First-principles data

With r2SCAN, we obtain for AuYbSb (P63mc, hexagonal) (remark: may be too low, without LO-TO splitting) a highest phonon frequency ω_max of 155 1/cm.
Calculations on Na5Tm4Si4O16F (I-4) with r2SCAN yield a highest phonon frequency ω_max of 1046 1/cm, a highest LO phonon frequency at Γ of 1042 1/cm, an average phonon wavenumber of 393 1/cm, a Debye temperature from the mean lattice vibrational frequency of 754 K, a max. phononic bandgap width of 289 1/cm and a phonon zero-point energy EZP of 73.1 meV atom⁻¹.
Calculations on InLaTe2 (Amm2, orthorhombic) with r2SCAN+rVV10 yield a highest phonon frequency ω_max of 173 1/cm, a highest LO phonon frequency at Γ of 168 1/cm, an average phonon wavenumber of 96 1/cm, a Debye temperature from the mean lattice vibrational frequency of 185 K, a max. phononic bandgap width of 10 1/cm and a phonon zero-point energy EZP of 17.9 meV atom⁻¹.
Calculations on cinnabar (HgS) (P3221, trigonal) with r2SCAN+rVV10 yield a highest phonon frequency ω_max of 358 1/cm, a highest LO phonon frequency at Γ of 358 1/cm, an average phonon wavenumber of 154 1/cm, a Debye temperature from the mean lattice vibrational frequency of 296 K, a max. phononic bandgap width of 90 1/cm and a phonon zero-point energy EZP of 28.7 meV atom⁻¹. Experimentally, HgS (phase not stated) has a Debye temperature of 152 K (calorimetric, extrapolated to 0 K).
Calculations on KUO3 (Pm-3m) with r2SCAN+U yield a highest phonon frequency ω_max of 818 1/cm, a highest LO phonon frequency at Γ of 715 1/cm, an average phonon wavenumber of 245 1/cm, a Debye temperature from the mean lattice vibrational frequency of 470 K, a max. phononic bandgap width of 271 1/cm and a phonon zero-point energy EZP of 45.5 meV atom⁻¹.
With r2SCAN+rVV10, we obtain for Mg2GeSe4 (I-42m) a highest phonon frequency ω_max of 337 1/cm, a highest LO phonon frequency at Γ of 337 1/cm, an average phonon wavenumber of 178 1/cm, a Debye temperature from the mean lattice vibrational frequency of 342 K, a max. phononic bandgap width of 42 1/cm and a phonon zero-point energy EZP of 33.2 meV atom⁻¹.
With r2SCAN, we obtain for GaLaBaO4 (P212121, orthorhombic) a highest phonon frequency ω_max of 703 1/cm, a highest LO phonon frequency at Γ of 703 1/cm, an average phonon wavenumber of 279 1/cm, a Debye temperature from the mean lattice vibrational frequency of 536 K, a max. phononic bandgap width of 92 1/cm and a phonon zero-point energy EZP of 51.9 meV atom⁻¹.
Calculations on BaAs2O6 (P63/mcm, hexagonal) with r2SCAN yield a highest phonon frequency ω_max of 772 1/cm, a highest LO phonon frequency at Γ of 772 1/cm, an average phonon wavenumber of 413 1/cm, a Debye temperature from the mean lattice vibrational frequency of 791 K, a max. phononic bandgap width of 12 1/cm and a phonon zero-point energy EZP of 76.7 meV atom⁻¹.